Calculated properties

trigonal ordered Ti0.8Zr0.2Se2 [P-3m1] | PBE+D3(BJ) | density ρ 5.604 g cm⁻³ | average nearest-neighbor distance ⟨dNN⟩ 2.572 Å | unit-cell edge length a 3.534 Å | c 29.38 Å | mean distance between the titanium site and the 6 closest atoms 2.552 Å
cubic VN [Fm-3m] | DFT-PBEsol | density ρ 6.386 g cm⁻³ | average nearest-neighbor distance ⟨dNN⟩ 2.036 Å | unit-cell edge length a 4.073 Å | mean distance between the nitrogen site and the 6 closest atoms 2.036 Å [experiment: density 6.13 g/cm³ (face-centred cubic), a = 4.14 Å (cF8)]